A substitutional Rh impurity at the B site (Rh$_{B}$) in c-BAs was studied in HSE06, where its r$_{min}$(Rh–As), charge state q = -1 equals 2.26 Å and its distance of the Rh atom from the lattice site, charge -1 equals 0.28 Å.
S trapped at a vacancy of V in VSi2 (P6222) (S next to 6 Si and 1 V, including the vacancy's formation, S taken from H2S with release of H2, removed V referred to the pure element) was studied in RPBE on rescaled r2SCAN geometries (remark: not checked against measurements), where its solution energy E$_{sol}$ excluding zero-point energy equals 4.98 eV and its solution energy including r2SCAN zero-point energy equals 4.91 eV.
The reaction O-H* + ZrCp(NMe2)3 → O-Zr(C5H5)(NMe2)2* + HNMe2 (first ligand exchange) on anatase TiO$_{2}$(001) surface hydroxylated with 4.7 singly coordinated (terminal) OH per nm² (1.28 nm² cell) was studied in r2SCAN+rVV10, where its ZPE correction to the reaction energy, separated reactants → separated products equals 0.03 eV.
Within DD-RSH-CAM, a substitutional C impurity at the O site (C$_{O}$) in macedonite (PbTiO$_{3}$) (on the 2c site with 2 Ti neighbours at a mean 1.97 Å) is found to have a max. stable charge state q of 6 e.
Within ωB97M-V/C-PCM//B3LYP-D4, reaction of aqueous HF and H$_{3}$O⁺ with the B(NH$_{2}$)$_{2}$–NHB(NH$_{2}$)$_{2}$ cluster (BN model) breaking the B–N bond (3 further explicit waters, etchant at 1 mol/L, its parts already together, associative path) (remark: this method missed its lab check) is found to have a complexation free energy at 25 °C (reactant complex minus separated reactants) of -44.5 kJ mol⁻¹, a G(TS1) − G(separated reactants) for B–F formation at 25 °C of -15.1 kJ mol⁻¹, a Gibbs free energy at 25 °C of adduct intermediate Int1 referenced to the infinitely separated reactants of -81.1 kJ mol⁻¹, a Gibbs free energy change from the isolated reactants to the second transition state (hydrogen transfer) at 25 °C of -71.2 kJ mol⁻¹, a ΔG(separated reactants → adduct Int2) at 25 °C of -115.6 kJ mol⁻¹ and a relative Gibbs energy of intermediate 3 (adduct, 25 °C, separated reactants = 0) of -58.0 kJ mol⁻¹.
Within r2SCAN, an O atom (bonded to 1 In and 3 Zn; 3.08 Å from the defect) at interstitial H (charge -1; as a hydroxyl; nearest metals In at 2.6 Å, Zn at 2.6 Å, In at 2.6 Å, In at 2.9 Å and Zn at 2.9 Å) in a-InZnO (In:Zn = 1:1) (remark: not checked against measurements; a learned potential made the glass; metals trap two of the electrons, and in HSE06 such forms are almost never as stable as charge +1; includes a lasting rearrangement of the glass; without the cell's charged background, about 0.2 eV higher per unit of positive charge; with the core hole its sign may differ) is found to have an O 1s XPS binding energy shift (initial-state approximation) referenced to the mean of all O sites in the defect-free film of 0.15 eV and an O 1s binding energy shift without final-state effects, relative to the same atom in the absence of the defect of 0.08 eV.
Within PBEsol on HSE06 geometries, a substitutional C impurity at the Al site adjacent to a substitutional Ge impurity at the Al site (C$_{Al}$–Ge$_{Al}$) in α-Al$_{2}$O$_{3}$ (R-3c) (charge +1, spin 1/2, about C3 symmetry, nucleus: Al with 6 O at 1.79 to 2.16 Å, 3.14 Å from the atom with the most spin, mean of 3 alike) (remark: the isotropic part lacks core polarization) is found to have a ²⁷Al isotropic hyperfine coupling constant of 21.6 MHz and an axial part b of the aluminum-27 hyperfine interaction (A∥ = A$_{iso}$ + 2b) of 1.60 MHz.
Within r2SCAN molecular dynamics, the recoil ejection of HfBr from the surface of amorphous HfO$_{2}$ with 6.7 OH per nm², then with OH replaced by Br at 0.8 per nm² (kick along the outward normal to the group HfBr as a whole, which has 6 Hf-O bonds to the surface and whose Hf lies 2.37 Å below the highest atom, 1.19 nm² cell at 0 K, one trajectory after a recoil of 15.79 eV, the departing fragment being the kicked atoms with any ligands that hung on them, less any that have broken away) (remark: may be off, as the trajectory didn't conserve energy well; a learned potential made the glass) is found to have a height of the departing fragment above its starting position at 16.3 fs of 0.55 Å, a height of the departing fragment above its starting position at 32.8 fs of 1.04 Å, a height of the departing fragment above its starting position at 50.8 fs of 1.53 Å, a height of the departing fragment above its starting position at 70.3 fs of 2.02 Å, a height of the departing fragment above its starting position at 91.3 fs of 2.52 Å and a height of the departing fragment above its starting position at 118.3 fs of 3.01 Å.